According to DFT (LDA), PbO2 [Pnnm] has a formation energy from the elements of -1.13 eV/atom. Experiment gives PbO2 (P42/mnm) a formation enthalpy of -276.65 kJ/mol (298 K).

According to DFT (LDA), Cd2Nb2O7 [C2/m] (remark: doubtful: it includes the strain energy of another functional's geometry) has a formation energy from the elements of -2.34 eV/atom.

At the DFT (PBEsol) level, AsK2PSi [#46] shows a formation energy from the elements of -0.47 eV/atom.

At the DFT (LDA) level, Y4SnSbSeS [P2/m] shows a formation energy from the elements of -1.58 eV/atom.

At the MS1 level, BaLa2O12SrTi4 [#139] (remark: doubtful: it includes the strain energy of another functional's geometry) shows a formation energy from the elements of -3.36 eV/atom.

According to hybrid DFT (HSE06), Ag2BiInS4 [#31] (remark: doubtful: it includes the strain energy of another functional's geometry) has a formation energy from the elements of -0.35 eV/atom.

According to hybrid DFT (HSE06), Hf3Cu2Al7 [R-3m] (remark: doubtful: it includes the strain energy of another functional's geometry) has a formation energy from the elements of -0.38 eV/atom.

According to DFT (r2SCAN), NaNbO7ScV [#1] has a formation energy from the elements of -2.97 eV/atom.

At the DFT (LDA) level, CaGa2Ni [#63] (remark: doubtful: it includes the strain energy of another functional's geometry) shows a formation energy from the elements of -0.56 eV/atom.

According to hybrid DFT (HSE06), W2Fe3P [P63/mmc] (remark: doubtful: it includes the strain energy of another functional's geometry) has a formation energy from the elements of -0.04 eV/atom.

According to hybrid DFT (HSE06), CePPd [#194] (remark: doubtful: it includes the strain energy of another functional's geometry) has a formation energy from the elements of -1.73 eV/atom.

According to r2SCAN+SOC, Ga2SnTe [#122] (remark: doubtful: it includes the strain energy of another functional's geometry) has a formation energy from the elements of -0.18 eV/atom.

According to DFT (PBEsol), Ce2N2Se [#164] has a formation energy from the elements of -1.70 eV/atom.

At the DFT (r2SCAN) level, CrGa6La2 [#225] (remark: not the ground state) shows a formation energy from the elements of -0.59 eV/atom.

According to DFT (r2SCAN), W3Al8 [C2/m] has a formation energy from the elements of -0.20 eV/atom.

At the r2SCAN+D3(BJ) level, InGaAl4Se6 [Cm] shows a formation energy from the elements of -0.75 eV/atom.

At the r2SCAN+D3(BJ)+SOC level, an ultrathin sheet of ordered Ga2S1.5Te1.5 [#8] (1 layer thick) (remark: doubtful: it includes the strain energy of another functional's geometry) shows a formation energy from the elements of -0.41 eV/atom.

According to r2SCAN+SOC, ZrRu2Si2 [I4/mmm] has a formation energy from the elements of -0.84 eV/atom.

At the DFT (PBEsol) level, Sc6InN7 [I4/mmm] shows a formation energy from the elements of -1.73 eV/atom.

According to MACE-MPA-0 (machine-learned potential), PSr2 [#166] has a formation energy from the elements of -0.87 eV/atom.

At the DFT (LDA) level, CuGaSc [#62] (remark: doubtful: it includes the strain energy of another functional's geometry) shows a formation energy from the elements of -0.53 eV/atom.

According to SevenNet-0 (machine-learned potential), rhombohedral perovskite CuLaO3 has a formation energy from the elements of -2.04 eV/atom.

At the WC level, Cu2GeHgTe4 [#31] (remark: doubtful: it includes the strain energy of another functional's geometry) shows a formation energy from the elements of 0.02 eV/atom.

According to vdW-DF2, Mo3S4Se6W2 [#8] (remark: doubtful: it includes the strain energy of another functional's geometry) has a formation energy from the elements of -0.58 eV/atom.